First-principles data

crystal, symmetry, theory, result
hexagonal La₃WO₆(BO₃), No. 173, DFT (r2SCAN), La-projected mean phonon frequency 134 cm⁻¹; W-projected mean phonon frequency 197 cm⁻¹; B-projected mean phonon frequency 894 cm⁻¹; O-projected mean phonon frequency 437 cm⁻¹
triclinic Mo₃S₄, No. 2, DFT (r2SCAN), ⟨ωph⟩ 263 cm⁻¹; equivalent Debye temperature for the first phonon frequency moment 505 K; largest frequency gap in the phonon band structure 11 cm⁻¹; phonon zero-point energy EZP 49.0 meV/atom; cV(298 K) 0.363 kJ/(kg K)
SrSiO3, Pm-3m, DFT (r2SCAN), Sr-projected mean phonon frequency 187 cm⁻¹; Si-projected mean phonon frequency 428 cm⁻¹; O-projected mean phonon frequency 470 cm⁻¹
AgAuCl4, C2/c, r2SCAN+rVV10, Ag-projected mean phonon frequency 62 cm⁻¹; Au-projected mean phonon frequency 115 cm⁻¹; Cl-projected mean phonon frequency 188 cm⁻¹